LAK run on ordered Sb2Se1.5Te1.5, ultrathin sheet, uniaxial Δa/a0 = +1.5%, with a the shortest lattice vector finished: calculated minimum direct energy gap = 1.008 eV
MACE-MPA-0 (machine-learned potential) run on tetragonal ordered HgS0.5Se0.5 (No. 115), +1% biaxial strain in (001), no Poisson relaxation (remark: without LO-TO splitting) finished: top zone-centre optical mode = 197 1/cm
r2SCAN run on monoclinic Al4SnO8 (No. 12), (001)-plane biaxial strain: -0.75% finished: calculated minimum direct energy gap = 4.435 eV
WC run on orthorhombic Ag5Bi3Sb4 (No. 25) finished: electronic density of states near the Fermi level (within about 0.4 eV) = 0.405 states/eV per atom